Crystal; Space group; Theory; Shear modulus (VRH average) [GPa]; Young's modulus (Voigt–Reuss–Hill average) [GPa]; C11 [GPa]; C12 [GPa]; C13 [GPa]; C33 [GPa]
rhombohedral Cd7S5Se2; R3m; MACE-MPA-0 (machine-learned potential); 13.75; 37.60; 71.29; 37.62; 32.49; 77.59